Simulation summary

zinc-blende indium arsenide (space group F$\bar{4}$3m), V_As, defects of charge +3 at 1 × 10²⁰ cm⁻³, no scattering by free electrons or holes / HSE06 (partly with r2SCAN force constants) + T-matrix and Boltzmann transport (remark: the same calculation in r2SCAN missed its lab check on dopants that give free carriers; the defect's scattering is probably a little low; a lower structure may have been missed; this charge state may not be the stable one) / κ$_{ph}$ at room temperature for a 20 nm phonon-boundary scattering length 2.25 W/m·K / κ$_{ph}$ at room temperature for a 100 nm phonon-boundary scattering length 3.76 W/m·K / κ$_{ph}$ at room temperature for a 1000 nm phonon-boundary scattering length 5.84 W/m·K
4H-silicon carbide (space group P6$_3$mc), V_C, 4H structure, k site of the C sublattice, defect charge +2, phonon-carrier scattering excluded, isotropic average / r2SCAN + T-matrix and Boltzmann transport (remark: this method missed its lab check on dopants that give free carriers; the defect's scattering is probably a little low; a lower structure may have been missed; this charge state may not be the stable one) / κ$_L$ at room temperature with 1 × 10¹⁷ defects/cm³ 427 W/m·K / lattice thermal conductivity (LTC) with 1 × 10^18 defects/cm^3 at room temperature 413 W/m·K / lattice thermal conductivity (LTC) with 1 × 10^19 defects/cm^3 at room temperature 337 W/m·K / lattice thermal conductivity κ$_L$ (300 K, 1e20 defects/cm³) 188 W/m·K
C (space group Fd-3m), interstitial Al, charge -1, no free-carrier scattering / r2SCAN + T-matrix and Boltzmann transport (remark: this method missed its lab check on dopants that give free carriers) / κ$_L$ at room temperature with 1 × 10¹⁷ defects/cm³ 2310 W/m·K / lattice thermal conductivity (LTC) with 1 × 10^18 defects/cm^3 at room temperature 2110 W/m·K / lattice thermal conductivity (LTC) with 1 × 10^19 defects/cm^3 at room temperature 1300 W/m·K / lattice thermal conductivity κ$_L$ (300 K, 1e20 defects/cm³) 509 W/m·K
zinc-blende BP (space group F-43m), Hf on B's site, charge +1, Hf relaxed off the site, no free-carrier scattering / HSE06 (partly with r2SCAN force constants) + T-matrix and Boltzmann transport (remark: the same calculation in r2SCAN missed its lab check on dopants that give free carriers; rough, as it's largely extrapolated to long waves; from a small supercell, whose images affect the defect strongly) / κ$_{ph}$ (T = 300 K, n$_{def}$ = 1 × 10²¹ cm⁻³) 26.5 W/m·K
indium gallium zinc oxide (space group R3m), $\mathrm{Al_{In}}$, 1 × 10²⁰ neutral defects per cm³, ordered configuration, averaged over crystal directions / HSE06 (partly with r2SCAN force constants) + T-matrix and Boltzmann transport (remark: the same calculation in r2SCAN missed its lab check; the real, disordered material conducts heat much less well) / κ$_{lat}$ at room temperature with the defects modeled as pure mass disorder 23.7 W/m·K / κ$_L$ (300 K, defect IFC perturbation only) 24.5 W/m·K
diamond cubic silicon (space group Fd$\bar{3}$m), $\mathrm{Sc_{Si}}$, q = +1, Sc relaxed off-site, no electron–phonon scattering / r2SCAN + T-matrix and Boltzmann transport (remark: this method missed its lab check on dopants that give free carriers; rough, as it's largely extrapolated to long waves; rough, as its electronic state depends on the k-points; rough, as an atom is too loosely held to be harmonic; sensitive to a small gap between the defect's levels) / κ$_{ph}$ (T = 300 K, n$_{def}$ = 1 × 10²¹ cm⁻³) 17.7 W/m·K
MgO (space group Fm-3m), B on O's site, charge +3, B relaxed off the site, like an interstitial beside a vacancy, no free-carrier scattering, 1e20 defects/cm³ / PBEsol (partly with r2SCAN force constants) + T-matrix and Boltzmann transport (remark: the same calculation in r2SCAN missed its lab check on dopants that give free carriers) / κ$_{lat}$ at room temperature with the defects modeled as pure mass disorder 53.8 W/m·K
bixbyite In2O3 (space group Ia-3), Na on In's site, C2-symmetric In site, neutral / HSE06 (partly with r2SCAN force constants) + T-matrix and Boltzmann transport (remark: the same calculation in r2SCAN missed its lab check) / κ$_L$ at room temperature with 1 × 10¹⁷ defects/cm³ 12.8 W/m·K / lattice thermal conductivity (LTC) with 1 × 10^18 defects/cm^3 at room temperature 12.7 W/m·K / lattice thermal conductivity (LTC) with 1 × 10^19 defects/cm^3 at room temperature 12.5 W/m·K / lattice thermal conductivity κ$_L$ (300 K, 1e20 defects/cm³) 10.6 W/m·K / κ$_{ph}$ (T = 300 K, n$_{def}$ = 1 × 10²¹ cm⁻³) 6.16 W/m·K
baddeleyite-type hafnium oxide, V_O, 4-fold coordinated O site, defect charge +2, isotropic average, scattering by free carriers not included / r2SCAN + T-matrix and Boltzmann transport (remark: this method missed its lab check on dopants that give free carriers; the defect's scattering is probably a little low; the host's anharmonic force constants fit less well than usual; a lower structure may have been missed; this charge state may not be the stable one) / κ$_L$ at room temperature with 1 × 10¹⁷ defects/cm³ 13.0 W/m·K / lattice thermal conductivity (LTC) with 1 × 10^18 defects/cm^3 at room temperature 13.0 W/m·K / lattice thermal conductivity (LTC) with 1 × 10^19 defects/cm^3 at room temperature 12.6 W/m·K / lattice thermal conductivity κ$_L$ (300 K, 1e20 defects/cm³) 10.4 W/m·K / κ$_{ph}$ (T = 300 K, n$_{def}$ = 1 × 10²¹ cm⁻³) 5.56 W/m·K
ZB indium phosphide, $\mathrm{H_{P}}$, 1×10²⁰ cm⁻³ defects in the +2 charge state, H displaced from the lattice site on relaxation, without phonon–carrier scattering / PBEsol (partly with r2SCAN force constants) + T-matrix and Boltzmann transport (remark: the same calculation in r2SCAN missed its lab check on dopants that give free carriers) / κ$_{lat}$ at room temperature with the defects modeled as pure mass disorder 45.4 W/m·K
alpha-Al2O3 (space group R-3c), Ni on Al's site, charge -1, 2 unpaired electrons, no free-carrier scattering, averaged over directions / HSE06 (partly with r2SCAN force constants) + T-matrix and Boltzmann transport (remark: the same calculation in r2SCAN missed its lab check on dopants that give free carriers; the defect's scattering is probably a little low; leaves out scattering by the defect's spin or reorientation) / κ$_L$ at room temperature with 1 × 10¹⁷ defects/cm³ 37.3 W/m·K / lattice thermal conductivity (LTC) with 1 × 10^18 defects/cm^3 at room temperature 37.3 W/m·K / lattice thermal conductivity (LTC) with 1 × 10^19 defects/cm^3 at room temperature 36.7 W/m·K / lattice thermal conductivity κ$_L$ (300 K, 1e20 defects/cm³) 32.3 W/m·K / κ$_{ph}$ (T = 300 K, n$_{def}$ = 1 × 10²¹ cm⁻³) 20.7 W/m·K
wurtzite aluminum nitride (space group P6$_3$mc), $\mathrm{Cd_{Al}}$, q = -1, defect density 1×10²⁰ cm⁻³, without phonon-carrier scattering, orientational average / r2SCAN + T-matrix and Boltzmann transport (remark: this method missed its lab check on dopants that give free carriers; the defect's scattering is probably a little low) / κ$_{ph}$ at room temperature for a 20 nm phonon-boundary scattering length 29.0 W/m·K / κ$_{ph}$ at room temperature for a 100 nm phonon-boundary scattering length 60.1 W/m·K / κ$_{ph}$ at room temperature for a 1000 nm phonon-boundary scattering length 91.2 W/m·K
β-gallium oxide, $\mathrm{As_{O}}$, three-coordinate oxygen site (two Ga_tet neighbors), defect charge -1, As relaxed off-center, electron–phonon scattering not included, 1 × 10²⁰ defects per cm³, cell setting with b < c < a / PBEsol (partly with r2SCAN force constants) + T-matrix and Boltzmann transport (remark: the same calculation in r2SCAN missed its lab check on dopants that give free carriers; the defect's scattering is probably a little low) / κ$_L$ along a at room temperature 10.1 W/m·K / phonon thermal conductivity in the b direction at room temperature 15.3 W/m·K / lattice thermal conductivity perpendicular to the ab plane at room temperature 12.8 W/m·K
α-gallium nitride, $\mathrm{Ni_{Ga}}$, neutral defect with 3 unpaired electrons, concentration 1 × 10²⁰ cm⁻³, directionally averaged / PBEsol (partly with r2SCAN force constants) + T-matrix and Boltzmann transport (remark: the same calculation in r2SCAN missed its lab check; leaves out scattering by the defect's spin or reorientation) / κ$_{lat}$ at room temperature with the defects modeled as pure mass disorder 213 W/m·K / κ$_L$ (300 K, defect IFC perturbation only) 185 W/m·K
cubic aluminum arsenide, $\mathrm{Ta_{Al}}$, defect conc. 1E20/cm³, zero charge, 2 unpaired e⁻ / PBEsol (partly with r2SCAN force constants) + T-matrix and Boltzmann transport (remark: the same calculation in r2SCAN missed its lab check; leaves out scattering by the defect's spin or reorientation) / κ$_{ph}$ at room temperature for a 20 nm phonon-boundary scattering length 5.98 W/m·K / κ$_{ph}$ at room temperature for a 100 nm phonon-boundary scattering length 11.3 W/m·K / κ$_{ph}$ at room temperature for a 1000 nm phonon-boundary scattering length 17.5 W/m·K
AlSb (space group F-43m), interstitial O, charge -2, no free-carrier scattering, 1e20 defects/cm³ / PBEsol (partly with r2SCAN force constants) + T-matrix and Boltzmann transport (remark: the same calculation in r2SCAN missed its lab check on dopants that give free carriers; the defect's scattering is probably a little low) / phonon thermal conductivity at room temperature including only the defect's force-constant perturbation and not its mass 16.8 W/m·K